Calculated properties

1. ThSc (P4/mmm): DFT (PBEsol) (remark: doubtful: the cell and its end members may not have kept one structure) energy of mixing from Th and Sc in the Fm-3m structure 8.685 meV/atom